DFT results

Q: What does r²SCAN+rVV10 give for the reaction O-Hf(NEtMe)3* + MeOH → O-Hf(NEtMe)2(OMe)* + HNEtMe (co-reactant's ligand exchange; following O-H* + Hf(NEtMe)4 → O-Hf(NEtMe)3* + HNEtMe; the grafted Hf is bonded to one O and one OH of the surface) on α-cristobalite SiO2(101) terminated by 4.9 non-geminal single silanol groups per nm² (surface supercell of 1.63 nm²) (remark: this method missed its lab check on barriers; a barrierless path may exist)?
A: The E_a from the adsorbed state is 0.22 eV, the transition-state energy relative to the separated reactants is -0.69 eV, the activation energy of the reverse reaction starting from the adsorbed products is 0.38 eV and the overall kinetic barrier for reaction and desorption (largest cumulative climb between any state and a later one) is 0.73 eV.

Q: What does r²SCAN on HSE06 geometries give for interstitial F in InGaZnO4 (P2/m) (Ga and Zn ordered in rows, charge +2, spin 3/2, about Cs symmetry, nucleus: In with 6 O at 2.14 to 2.25 Å, 6.61 Å from the atom with the most spin, mean of 2 alike) (remark: the isotropic part lacks core polarization)?
A: The isotropic part of the ¹¹⁵In hyperfine interaction is -5.34 MHz and the anisotropic ¹¹⁵In hyperfine interaction constant b (A∥ = a + 2b) is 0.08 MHz.

Q: What does hybrid DFT (HSE06) give for a Ru interstitial defect in monoclinic hafnium(IV) oxide (charge +3, spin 1/2, about Ci symmetry, nucleus: Hf with 7 O at 2.03 to 2.28 Å and 1 Ru at 2.58 Å, 2.58 Å from the atom with the most spin, mean of 2 alike) (remark: hardly checked against measurements for such a metal; the isotropic part lacks core polarization)?
A: The ¹⁷⁷Hf principal hyperfine coupling constant (smallest in magnitude) is -3.08 MHz, the intermediate-magnitude principal value of the ¹⁷⁷Hf hyperfine tensor is -3.54 MHz and the ¹⁷⁷Hf principal hyperfine coupling constant (largest in magnitude) is -3.77 MHz.

Q: What does rev-vdW-DF2//r²SCAN+rVV10 give for the reaction GeH2(g) → GeH2* (addition to dangling bonds; the Ge atom bridges the two sites) at the two atoms of one dimer (bare Si and bare Si) on otherwise Cl-covered Si(001)-2×1 (2.36 nm² cell) (remark: not checked against measurements)?
A: The reaction energy relative to the separated reactants is -2.94 eV.

Q: What does optB88-vdW//r²SCAN+rVV10 give for the reaction [C5H14NSi]* + Mo(NMe2)4 → NMe2* + [C5H14NSi]Mo(NMe2)3* (Mo(NMe2)4 = tetrakis(dimethylamido)molybdenum) at a full inhibitor layer of (dimethylamino)trimethylsilane (bound by SiMe3(NMe2) → SiC5H14N* + ½ H2; 2.0 per nm²) on clean molybdenum (110) surface (supercell area of 1.54 nm²) (remark: not checked against measurements; an unconfirmed saddle)?
A: The transition-state energy relative to the separated reactants is 1.28 eV and the activation barrier relative to the adsorbed state is 2.09 eV.

Q: What does transition-state theory on r²SCAN+rVV10 give for the reaction AlMe2(OiPr) → AlMe(OiPr)* + Me* (AlMe2(OiPr) = isopropoxodimethylaluminium) at a full inhibitor layer of (dimethylamino)trimethylsilane (bound by SiMe3(NMe2) → SiC5H14N* + ½ H2; 1.9 per nm²), less one molecule per cell, on bare Ru(0001) (1.57 nm² cell, gas at 10 Pa) (remark: not checked against measurements; an unconfirmed saddle; with estimated vibrations)?
A: The log10 of the net rate per site in s⁻¹ at 150 °C, ignoring competing reactions is 4.4, the log10 of the net rate per site in s⁻¹ at 250 °C, ignoring competing reactions is 4.3 and the log10 of the net rate per site in s⁻¹ at 350 °C, ignoring competing reactions is 4.2.